| formula | system | theory | remark | result |
|---|---|---|---|---|
| underdense amorphous InGaZnO₄ of density 5.53 g/cm³ | O atom (bonded to 2 In and 1 Zn at 1.89 to 2.05 Å), quenched, defect-free, sample ID 6 | r2SCAN meta-GGA | such values missed their lab check; a learned potential made the glass | ¹⁷O quadrupole coupling C_Q (eQV_zz/h) 4.91 MHz; quadrupole asymmetry parameter η 0.36 |
| amorphous Si3N4 with 4.3 NH2 and 4.3 NH per nm² | WCl5 adsorbed on a full inhibitor layer of acetylacetone (enol) (bound by Hacac + NH2* → C5H7O2* + NH3; 3.4 per nm²), 1.16 nm² cell | r2SCAN+rVV10 | not checked against measurements; one patch of a glass that a learned potential made; the slab has a lower form | molecular adsorption energy (negative if bound) -1.69 eV |
| Ti(C₂H₅)Cl₃* → Ti(C₂H₄)Cl₃* + H* on the Al-terminated Al₃Ti(110) surface | - | r2SCAN+rVV10//rev-vdW-DF2 | the same calculation in rev-vdW-DF2 missed its lab check; may include the slab's own magnetism; the program warned about an electronic state; further bonds break past the saddle | Ea from the adsorbed reactant 0.90 eV |
| the reaction CH2N* → CH2* + N* on Al-terminated RuAl(100) | - | harmonic transition-state theory on RPBE//rev-vdW-DF2 | - | base-10 logarithm of the forward reaction rate constant in s⁻¹ at 200 °C -6.7; base-10 logarithm of the forward reaction rate constant in s⁻¹ at 300 °C -3.3; base-10 logarithm of the forward reaction rate constant in s⁻¹ at 400 °C -0.9; log10 of the reverse reaction rate per site in s⁻¹ at unit coverages and 300 °C -1.3 |
| aqueous species VCl₂(H₂O)₄⁺ | geometry: octahedral, multiplicity: 3 | B3LYP-D4/C-PCM with no outer waters | - | highest vibrational wavenumber in the harmonic approximation 3800 cm^-1 |
| bare tungsten(110) versus amorphous SiO₂, OH coverage 4.1 nm⁻² | initial uptake of (cyclopentadienyl)trimethoxohafnium after the inhibitor (dimethylamino)trimethylsilane (100 Pa; a full layer wherever it stays), P_prec = 10 Pa | transition-state theory on r2SCAN+rVV10 (no better than guessing on published processes) | this method missed its lab check on sticking probabilities; first steps on ideal surfaces, not a film's selectivity; one patch of a glass that a learned potential made; the slab has a lower form; this approach missed its lab check on selectivity; uptake on SiO2 is rough; uptake on W(110) is rough | log10 of the uptake rate ratio of W(110) to SiO₂ at 150 °C 5.3; log10 of the uptake rate ratio of W(110) to SiO₂ at 250 °C 4.3 |
| In–Hf pair (neutral atoms, isolated) | classical trajectories on the repulsive branch of the lowest potential curve found, at the stated c.m. energy | scalar-relativistic MP2 | not checked against measurements; less sure, as one determinant describes the pair poorly | elastic momentum-transfer cross section Qm at 100 eV 5.41 Å² |
| am-Ga₂O₃ | Ga atom (bonded to 4 O; 2.86 Å from the defect) at an O vacancy holding one H (charge -1; as H on metal; the missing O was bonded to 3 Ga; nearest metals Ga at 1.7 Å, Ga at 1.9 Å, Ga at 2.2 Å, Ga at 2.7 Å and Ga at 3.2 Å) | r2SCAN meta-GGA | not checked against measurements; a learned potential made the glass; metals trap two of the electrons, and in HSE06 such forms are almost never as stable as charge +1; without the cell's charged background, about 0.2 eV higher per unit of positive charge; with the core hole its sign may differ | initial-state ΔBE(Ga 1s) vs. the Ga mean in the defect-free film 0.28 eV; initial-state Ga 1s core-level shift (CLS) from the same atom's binding energy in the pristine structure -0.17 eV |
| thiophene adsorbed on amorphous SiO2 with 2.1 OSiMe3 and 2.1 OH per nm² | undissociated, 0.69 molecules/nm² | ωB97M-V//r2SCAN+rVV10 | not checked against measurements; one small patch, and a learned potential made the glass; the surface is metastable, as it has a lower form | E_slab+ads − E_slab − E_ads,free -0.54 eV |
| 0.5 ML O(3-fold hollow)/Mo(110)-(2×1) | C atom (bonded to O and Ru, and to 3 Mo of the surface) of intact adsorbed tricarbonyl(2,3-dimethylbutadiene)ruthenium, θ = 0.89 nm⁻² | r2SCAN ΔSCF on r2SCAN+rVV10 geometries | its lab check passed, but had no case like this; at best metastable, as a reacted form is lower | Fermi-referenced C 1s XPS binding energy calibrated to a single measured peak 284.59 eV |
| gas-phase protolysis Rh(acac)3 + HI → Rh(acac)2I + Hacac | Hacac: acetylacetone (enol), acac: acetylacetonate | transition-state theory with Eckart tunneling on PBE0-D3(BJ)//ωB97X-D3(BJ) | the same calculation in ωB97M-V missed its lab check on rates | log₁₀[k∞(100 °C)/(cm³ molec⁻¹ s⁻¹)] -23.4; log₁₀[k∞(200 °C)/(cm³ molec⁻¹ s⁻¹)] -21.3; log₁₀[k∞(300 °C)/(cm³ molec⁻¹ s⁻¹)] -19.9; log₁₀[k∞(400 °C)/(cm³ molec⁻¹ s⁻¹)] -18.9 |
| gas-phase reaction YCp2I → YCp2 + I | - | a collision-limit estimate on ωB97M(2)//PBE0-D3(BJ) | not checked against measurements | log₁₀ of the upper-bound high-pressure-limit rate coefficient in s⁻¹ at 200 °C -27.6; log₁₀ of the upper-bound high-pressure-limit rate coefficient in s⁻¹ at 300 °C -19.8; log₁₀ of the upper-bound high-pressure-limit rate coefficient in s⁻¹ at 400 °C -14.4 |
| amorphous HfO₂ with 6.7 OH per 100 Å² of surface | reaction O-H* + HfCl4 → O-HfCl3* + HCl at a full inhibitor layer of (dimethylamino)trimethylsilane (bound by SiMe3(NMe2) + H* → SiC3H9* + C2H7N; 2.5 per nm²), less one molecule per cell,, lateral cell area 1.19 nm², under 10 Pa of gas | transition-state theory on ωB97M-V//r2SCAN+rVV10 | not checked against measurements; from a constrained structure, not a true saddle; one patch of a glass that a learned potential made; other bonds change too; the products lie above the transition state; with estimated vibrations | log10 of the net rate per site in s⁻¹ at 150 °C, ignoring competing reactions -6.9; log10 of the net rate per site in s⁻¹ at 250 °C, ignoring competing reactions -3.1; log10 of the net rate per site in s⁻¹ at 350 °C, ignoring competing reactions -0.5 |
| clean TiN(100) surface | C atom (bonded to 3 H and O) of intact adsorbed SiMe3(OMe), θ = 0.86 nm⁻² | r2SCAN on r2SCAN+rVV10 geometries | - | Bader atomic charge q(C) in the electronic ground state 0.42 e |
| clean Au(111) | ordered monolayer of the phosphonic acid C8H19O3P (R-PO(OH)2 → RPO3H* + ½ H2, R = octyl), surface density 3.43 molecules per nm², 1 in each cell | optB88-vdW on rev-vdW-DF2 geometries | not checked against measurements; noisy by about 0.05 eV; without the herringbone reconstruction | bare-surface work function Φ0 5.48 eV |
| one Fe atom on suspended single-layer 1H-MoS₂ with two adjacent S2 double vacancies, each an empty column | at the first-order saddle point of the penetration path | r2SCAN+rVV10 | - | E_def of the sheet 2.48 eV |
| free-standing 1T-PtSe₂ ML with O₂ in place of one Se atom | - | HSE06 hybrid DFT | depends on the cell's size; a hybrid suits the metal reservoir poorly; a lower bound, as the guest's own compounds aren't counted; not checked against measurements | neutral defect formation energy (Pt-rich, O from O₂ gas) -0.39 eV; neutral defect formation energy (Se-rich, O from O₂ gas) 0.38 eV |
| interstitial hydrogen in amorphous indium gallium zinc oxide (In:Ga:Zn = 2:3:1) | N = 174 atoms, sample 4 | DD-PBE0 + transition-state theory with r2SCAN prefactors | a learned potential made the glass; the activation energy is too high, to judge by measurements | log10 D (cm²/s) at 100 °C, q = +1 -19.1; log10 D (cm²/s) at 200 °C, q = +1 -15.5; log10 D (cm²/s) at 300 °C, q = +1 -13.2; log10 D (cm²/s) at 400 °C, q = +1 -11.6 |
| HfSiO₄ in non-crystalline form | reaction Si-O + H2 → Si-H + H-O of one molecule with one Si-O bond, for one 1.62 Å Si–O bond chosen for a low-energy transition state, attacked Si bonded to 4 O, leaving O bonded to 1 Si and 2 Hf at 98° and 155° to that bond | transition-state theory on r2SCAN+rVV10 | not checked against measurements; a learned potential made the glass; other bonds change too; the attacked bond doesn't fully break; no tunnelling or back reaction | log10(A/s⁻¹) at 25 °C (ZPE term included in A) 13.0; log10(A/s⁻¹) at 400 °C (ZPE term included in A) 12.6; log10(A/s⁻¹) at 900 °C (ZPE term included in A) 12.4 |
| reaction Mo(cyclo[CCHCHCHCHCH])* → Mo* + cyclo[CCHCHCHCHCH]* on Si-terminated hexagonal MoSi2(10-11) | - | RPBE//rev-vdW-DF2 | this method puts whole depositions too far uphill | reaction energy E_rxn, non-interacting separate adsorbates 0.99 eV |
| gas-phase reaction TiCl3(O2CH) → TiHCl3 + CO2 | - | ωB97M-V//PBE0-D3(BJ) | not checked against measurements | enthalpy of reaction at 298 K 121.0 kJ/mol; G(products) − G(reactants) at 298 K and 1 bar 77 kJ/mol; G(products) − G(reactants) at 500 K and 1 bar 47 kJ/mol; G(products) − G(reactants) at 700 K and 1 bar 16 kJ/mol |
| bare W(110) | reaction C2H5S* → C2H5* + S* at a full inhibitor layer of ethanethiol (bound by EtSH → C2H5S* + ½ H2; 6.1 per nm²), 1.48 nm² cell | rev-vdW-DF2//r2SCAN+rVV10 | r2SCAN+rVV10 missed its lab check on layers' densities and losses; other bonds change too | activation energy 0.55 eV |
| (011̄2)-oriented InF₃ surface | reaction In(NMe2)* + 2 F* → In vacancy + InF2(NMe2)(g) at a top In atom (originally bonded to 6 F), surface unit cell of 1.17 nm² | rev-vdW-DF2//r2SCAN+rVV10 | not checked against measurements | E_des of the etch product 4.41 eV |
| ionization of [Al(C₂H₃O₂)(H₂O)₅]²⁺ in water to H⁺ and the conjugate base [Al(C₂H₃O₂)(OH)(H₂O)₄]⁺ | ligand, in any protonation state: acetate | ωB97M-V/SMD//B3LYP-D4 with 12 explicit outer waters plus a DLPNO-CCSD(T) correction found without them | the same calculation in ωB97M-V/SMD missed its lab check; the method's mean absolute error on like measurements is 1.9 log units | pKa (25 °C) 4.0 |